DFT results

We ran r²SCAN+rVV10 on the point defect Zr$_{Y}$ (site 2 of 2) in hexagonal Y$_4$ZnC$_2$Bi (space group P-6m2) (1 in 16) and found that its substitution energy is -0.6 eV.
When the point defect S$_{As}$ (site 2 of 2) in monoclinic Ga$_7$PAs$_2$Sb$_4$ (space group Cm) (1 in 6) is calculated with DFT (LDA) (remark: doubtful: it includes the strain energy of another functional's geometry), the substitution energy is -0.2 eV.
We ran MS-PBEl on the point defect Mg$_{Cd}$ in tetragonal CdAs$_2$ (space group I4$_1$22) (1 in 8) (remark: doubtful: it includes the strain energy of another functional's geometry) and found that its substitution energy is -0.9 eV.
When the point defect Ta$_{Ti}$ in tetragonal PtFeTi$_2$ (space group P4/mmm) (1 in 16) is calculated with r²SCAN+SOC, the substitution energy is 0.6 eV.
When the point defect Ti$_{Zr}$ in cubic V$_4$NbZr (space group F-43m) (1 in 4) is calculated with DFT (LDA) (remark: doubtful: it includes the strain energy of another functional's geometry), the substitution energy is 0.0 eV.
We ran DFT-PBEsol on the point defect Au$_{Fe}$ in rhombohedral FeLa$_2$LiO$_6$ (space group R-3) (1 in 4) (remark: not the ground state) and found that its substitution energy is 4.6 eV.
We ran PET-OMat-S (machine-learned potential) on the point defect Mg$_{Mn}$ in triclinic MnCsTe$_2$ (space group P-1) (1 in 8) and found that its substitution energy is -0.9 eV.
We ran DFT-HSE06 on Lu substituting for Sc (14-fold site) in Sc2Pd (space group Fd-3m) (1 in 16) (remark: doubtful: it includes the strain energy of another functional's geometry) and found that its substitution energy is 0.1 eV.
We ran DFT-HSE06 on Zr substituting for Sc in Mg2ScTaO6 (space group R3) (1 in 4) (remark: doubtful: it includes the strain energy of another functional's geometry) and found that its substitution energy is 2.3 eV.
We ran MACE-MPA-0 (machine-learned potential) on the point defect Hg$_{Ga}$ in L12 GaFe$_3$ (space group Pm-3m) (1 in 8) and found that its substitution energy is 2.0 eV.
When the point defect I$_{Se}$ (next to 3 Sb) in monoclinic Ge$_2$Sb$_4$Se$_3$Te$_5$ (space group Cm) (1 in 9) is calculated with rVV10, the substitution energy is 0.1 eV.
When the point defect Sn$_{Bi}$ in a sheet of SiBiTe$_3$ (1 in 6) is calculated with DFT-HSE06 (remark: doubtful: it includes the strain energy of another functional's geometry), the substitution energy is 0.4 eV.
We ran DFT (LDA) on the point defect Ge$_{O}$ (site 3 of 4) in beta-Sr$_2$SiO$_4$ (space group P2$_1$/c) (1 in 16) (remark: doubtful: it includes the strain energy of another functional's geometry) and found that its substitution energy is 9.1 eV.
When the point defect Bi$_{Te}$ in monoclinic CdCu$_2$GeSe$_3$Te (space group Cm) (1 in 4) is calculated with DFT-PBEsol (remark: doubtful), the substitution energy is 1.2 eV.
When Ta substituting for Zr (next to 8 In and 4 Zr) in Zr4AuIn3 (space group P4/mmm) (1 in 16) is calculated with PET-MAD-S 1.6 (machine-learned potential), the substitution energy is 1.3 eV.
When In substituting for Zn in Zn3Ga2Se6 (space group R3) (1 in 9) is calculated with AM05 (remark: doubtful: it includes the strain energy of another functional's geometry), the substitution energy is 1.4 eV.
When Bi substituting for Hf (4-fold site) in Hf3Ge2 (space group P4/mbm) (1 in 18) is calculated with DFT-HSE06, the substitution energy is 3.0 eV.
We ran MS-PBEl on the point defect S$_{Se}$ (site 1 of 3) in trigonal HgCd$_5$Se$_3$Te$_3$ (space group P3m1) (1 in 9) (remark: doubtful: it includes the strain energy of another functional's geometry) and found that its substitution energy is 0.1 eV.
We ran vdW-DF2 on Fe substituting for Cu (site 1 of 2) in Cu3Si (space group Pmmn) (1 in 24) (remark: doubtful: it includes the strain energy of another functional's geometry) and found that its substitution energy is 0.0 eV.
We ran r²SCAN+rVV10 on the point defect Pb$_{Ta}$ (site 2 of 2) in hexagonal Ta$_4$SrO$_{11}$ (space group P6$_3$22) (1 in 8) and found that its substitution energy is 9.7 eV.
When the point defect B$_{N}$ in rhombohedral InTi$_3$N (space group R-3m) (1 in 7) is calculated with SevenNet-l3i5 (machine-learned potential), the substitution energy is 2.8 eV.
When the point defect Cd$_{Al}$ in cubic AlWNb$_6$ (space group Pm-3) (1 in 4) is calculated with DFT (LDA) (remark: doubtful: it includes the strain energy of another functional's geometry), the substitution energy is 1.3 eV.
When the point defect K$_{Ba}$ in tetragonal MgSrBa$_2$O (space group P4/mmm) (1 in 12) is calculated with DFT-HSE06, the substitution energy is 0.6 eV.
We ran DFT-HSE06 on the point defect P$_{Se}$ (site 1 of 3) in trigonal ZnHg$_5$S$_3$Se$_3$ (space group P3m1) (1 in 9) and found that its substitution energy is 1.5 eV.
When the point defect Zr$_{Sr}$ in tetragonal Sn$_3$NiSr (space group I4mm) (1 in 5) is calculated with DFT-r2SCAN, the substitution energy is 2.3 eV.
We ran DFT-PBEsol on the point defect I$_{Cl}$ in monoclinic Tl$_3$ClBr$_2$ (space group C2/m) (1 in 5) and found that its substitution energy is 0.5 eV.
When I substituting for Se (site 2 of 5) in Sn4S3Se5 (space group P3m1) (1 in 15) is calculated with rev-vdW-DF2 (remark: doubtful), the substitution energy is -0.1 eV.
When Lu substituting for Au in A15 Ta3Au (space group Pm-3n) (1 in 8) is calculated with rMS-RPBEl (remark: doubtful: it includes the strain energy of another functional's geometry), the substitution energy is 1.7 eV.
When the point defect In$_{Fe}$ in full-Heusler GaCo$_2$Fe (1 in 8) is calculated with PET-OMat-S (machine-learned potential), the substitution energy is 1.2 eV.
When the point defect As$_{Te}$ (site 2 of 2) in monoclinic SnZnAg$_2$STe$_3$ (space group Cm) (1 in 12) is calculated with DFT-r2SCAN, the substitution energy is 0.8 eV.
We ran DFT-PBEsol on the point defect S$_{O}$ (3-fold site) in M-type TaLuO$_4$ (1 in 16) and found that its substitution energy is 4.3 eV.
When Zr substituting for Sc in LaScTiIr2 (space group I-4m2) (1 in 5) is calculated with DFT-HSE06, the substitution energy is 0.2 eV.